Compound & Symmetry & Case & Theory & Relaxation volume difference ΔΩ$_{rel}$ (pair minus sum of isolated defects) [Å³] & Greatest distance moved by a host atom [angstrom] & net Bader charge of carbon [e] & d$_{min}$(C-Cu) [angstrom] & net Bader charge of fluorine [e] & d$_{min}$(F-Cu) [angstrom] \\
\hline
Cu & Fm-3m & C-F pair (interstitial C and F on Cu's site), 108-site supercell, 3.57 Å apart, sharing 1 host neighbour, C beside 6 Cu & r2SCAN meta-GGA & 0.4 & 0.16 & -0.94 & 1.90 & -0.76 & 2.17 \\